4H-SiC [P63mc], Nb on Si's site, 4H polytype, charge -1, spin 1, on the quasi-cubic site of Si, about C3v symmetry, nucleus: C with 4 Si at 1.88 Å, 4.24 Å from the atom with the most spin, mean of 6 alike
functional: r²SCAN on HSE06 geometries
remark: in a test radical the isotropic part was over 25% off the all-electron value
A_iso(¹³C): 5.70 MHz
dipolar ¹³C hyperfine coupling constant T (A∥ = a_iso + 2T): 0.44 MHz

C [Fd-3m], nearest-neighbor O_C–O_C pair, charge +1, spin 1/2, about Cs symmetry, nucleus: C with 4 C at 1.54 to 1.55 Å, 2.51 Å from the atom with the most spin, mean of 2 alike
functional: DD-PBE0 on HSE06 geometries
A_iso(¹³C): 13.7 MHz
dipolar ¹³C hyperfine coupling constant T (A∥ = a_iso + 2T): 1.38 MHz
site spin magnetisation (Voronoi-cell integration): 0.010 electrons